formula & symmetry & theory & result \\
\hline
perovskite MgNaH$_3$ & - & HSE06 & calculated minimum direct band gap 4.58 eV \\
PtNa$_2$Se$_2$ & Cmc2$_1$ & HSE06 & calculated minimum direct band gap 2.42 eV; ρ$_{calc}$ 5.82 g/cm³; formation energy with respect to competing phases -49 meV/atom \\
P$_2$S & Imm2 & HSE06 & calculated minimum direct band gap 2.19 eV \\
ZnTl$_4$Cl$_6$ & R$\bar{3}$c & HSE06 & calculated minimum direct band gap 4.16 eV; calculated band gap in the presence of spin-orbit coupling 3.82 eV \\